Calculated properties

At the hybrid DFT (HSE06) level, Sc on Hf's site in HfO2 [Pca21] (charge +1, spin 1, about C1 symmetry, nucleus: O with 2 Hf at 2.03 to 2.13 Å and 1 Sc at 2.13 Å, 2.65 Å from the atom with the most spin) (remark: a lower, rearranged state exists; the electron may be partly the host's own) shows an isotropic ¹⁷O hyperfine constant A_iso of -5.96 MHz, an axial component of the ¹⁷O hyperfine tensor, (A∥ − A_iso)/2 of -3.74 MHz, a ¹⁷O quadrupole coupling constant of -1.41 MHz, a nuclear quadrupole coupling asymmetry η of 0.89, a Voronoi spin population of the atom of 0.068 electrons and a PAW-sphere s spin population of the atom of 0.002 electrons.
At the r2SCAN on HSE06 geometries level, the Mg vacancy next to Ti incorporated on the Mg sublattice in magnesium oxide [Fm-3m] (charge -1, spin 1/2, about Cs symmetry, nucleus: O with 5 Mg at 2.10 to 2.13 Å and 1 Ti at 2.17 Å, 2.17 Å from the atom with the most spin) (remark: in a test radical the isotropic part was over 25% off the all-electron value) shows an isotropic ¹⁷O hyperfine constant A_iso of -1.49 MHz and an axial component of the ¹⁷O hyperfine tensor, (A∥ − A_iso)/2 of -2.28 MHz.
At the r2SCAN on HSE06 geometries level, N incorporated on the O sublattice next to Cl incorporated on the O sublattice in m-zirconia (charge -1, spin 1/2, on the O site with 4 Zr at a mean 2.21 Å and the O site with 3 Zr at a mean 2.09 Å, about C1 symmetry, nucleus: O with 4 Zr at 2.10 to 2.31 Å, 2.1 Å from the atom with the most spin) (remark: in a test radical the isotropic part was over 25% off the all-electron value) shows an isotropic ¹⁷O hyperfine constant A_iso of -2.87 MHz and an axial component of the ¹⁷O hyperfine tensor, (A∥ − A_iso)/2 of -6.25 MHz.
According to r2SCAN on HSE06 geometries, Ti incorporated on the Hf sublattice next to Sc incorporated on the Hf sublattice in ordered Hf0.5Zr0.5O2 [Pc] (polar orthorhombic phase, Hf and Zr in alternate (001) planes, charge 0, spin 1/2, about C1 symmetry, nucleus: O with 1 Sc at 2.16 Å, 1 Ti at 2.16 Å, 1 Zr at 2.28 Å and 2 O at 2.40 to 2.48 Å, with the most spin) (remark: a lower, rearranged state exists; in a test radical the isotropic part was over 25% off the all-electron value) has an isotropic ¹⁷O hyperfine constant A_iso of -90.1 MHz and an axial component of the ¹⁷O hyperfine tensor, (A∥ − A_iso)/2 of -108 MHz.